Simulation summary

## ordered Mg0.25Hg0.25Zn0.5 [No. 225]
DFT-PBEsol results
remark: without LO-TO splitting
highest optical phonon frequency at Γ: 201 cm⁻¹